Computed values

| crystal | space group | system | method | remark | result |
|---|---|---|---|---|---|
| Y4Mn3Ga16 | No. 123 | - | PBE | - | volume 18.2 Å³ per atom |
| Pb2BiNbO6 | No. 25 | - | rev-vdW-DF2 | - | volume 17.0 Å³ per atom |
| ZrSnSe4 | No. 164 | -2% biaxial strain in the (0001) plane | r2SCAN+D3(BJ) | - | strain normal to the (0001) plane 1.147 % |
| Y2GaSn2Bi | Amm2 | - | PET-OMAD-S (machine-learned potential) | without LO-TO splitting | highest zone-center phonon frequency 182 cm⁻¹ |